Computed values

r2SCAN run on PdSi2P3 in Imm2 finished: Vzz at the Si nucleus = -0.89 ×10²¹ V/m², Si quadrupolar asymmetry parameter ηQ = 0.59
r2SCAN run on HfFe5B2 in Immm finished: second-order elastic constant C11 = 289 GPa, second-order elastic constant C12 = 140 GPa, second-order elastic constant C13 = 195 GPa, second-order elastic constant C22 = 381 GPa, second-order elastic constant C23 = 100 GPa, second-order elastic constant C33 = 325 GPa
r2SCAN+rVV10 run on C6H16Cu2F4N2O6P2 in P21/c finished: shear modulus of elasticity = 9.6 GPa, elastic modulus = 26.2 GPa, transverse contraction ratio = 0.36, density = 2.29 g/cm^3, modulus of hydrostatic compression = 29.9 GPa, AU = 1.4
r2SCAN with spin–orbit coupling run on MgSb4Se7 in C2/m finished: VB spin splitting = 0.00 meV, spin-splitting parameter α of the valence band = 0.00 eV Å, CB spin splitting = 0.00 meV, CB spin-splitting coefficient α = 0.00 eV Å